Calculated properties

ordered W0.5Mo0.5Se2 (#187), biaxial ε_∥ = +4.5%, (0001) plane | PBE+D3(BJ) | lattice parameter a 3.427 Å | c lattice constant 12.54 Å | ρ_calc 7.753 g/cm^3 | average nearest-neighbor distance ⟨d_NN⟩ 2.563 Å | distance from molybdenum to the closest atom in its first coordination shell 2.561 Å | distance from molybdenum to the furthest atom in its first coordination sphere 2.561 Å